Calculated properties

CaB₆O₁₀ (calcium hexaborate) in No. 198; r2SCAN (remark: with most of the surface rearranged); Wulff area fraction of the main facet family 100 %; flatness of the equilibrium crystal habit 1; Wulff shape elongation 1; Wadell sphericity of the Wulff polyhedron 0.91